MoAs (molybdenum monoarsenide) (P6̄m2) by PBEsol+DMFT -> long-time d-shell moment in the paramagnet (maximum over sites) 0.098 μB, largest instantaneous d-shell magnetic moment 1.749 μB, QP mass enhancement 1.116
BaPt2CuAgAu (Pma2), 2 + 2 superlattice by DFT (r2SCAN) -> enthalpy of formation -0.38 eV per atom
AlMgZn₂Y₄ (P4/mmm), 2/2 SL by DFT (r2SCAN) -> N(E) within ~0.4 eV of E_F 0.692 states/eV per atom
In2N (P63mc) by DFT (r2SCAN) -> lattice constant a 3.401 angstrom, lattice parameter c 10.37 angstrom, calculated density 7.792 g/cm³, ⟨d_NN⟩ 2.382 angstrom, mean separation ⟨d⟩ between indium and its 3 closest neighbors 2.387 angstrom
ZnMgSrBaSi₂ (Pmm2), 1/1 SL by DFT (PBEsol) -> calculated electronic band gap 0.00 eV
In₂SbAs (Cm) by WC (remark: doubtful: it includes the strain energy of another functional's geometry) -> enthalpy of formation -0.11 eV per atom
WS₂ (tungsten(IV) sulfide) (R3̄m) by DFT (LDA) -> N(E) within ~0.4 eV of E_F 0.411 states/eV per atom
Mg2Y3Zn (P-3m1) by SevenNet-l3i5 (machine-learned potential) -> G_VRH 18.75 GPa, modulus of elasticity (Hill average) 49.46 GPa, elastic tensor component C11 75.87 GPa, elastic tensor component C12 35.80 GPa, elastic tensor component C13 25.18 GPa, elastic tensor component C33 85.21 GPa
PtPd₂Yb (P4/mmm) by DFT (r2SCAN) (remark: doubtful: two programs disagree under PBEsol) -> V/N 16.4 Å^3/atom
NiCoPt₄ (P4/nmm) by hybrid DFT (HSE06) -> net magnetic moment μ 0.75 μ_B/atom
MnCo2Al2Ga2 (P4mm), 1 + 1 superlattice by PET-OMat-S (machine-learned potential) -> enthalpy of formation -0.34 eV per atom
Lu₂La₂Ge₂O (I4/mmm) by DFT (LDA) (remark: doubtful: it includes the strain energy of another functional's geometry) -> enthalpy of formation -1.54 eV per atom